Computed values

Within WC, Zr2Si (space group I4/mcm) is found to have an electronic density of states near the Fermi level (within about 0.4 eV) of 0.603 states/eV per atom.

An Au atom occupying an Ag lattice site in TlAgO$_{2}$ (space group R$\bar{3}$m, rhombohedral) (11.1% Au-doped) was studied in HSE06, where its electronic density of states near the Fermi level (within about 0.4 eV) equals 0.084 states/eV per atom.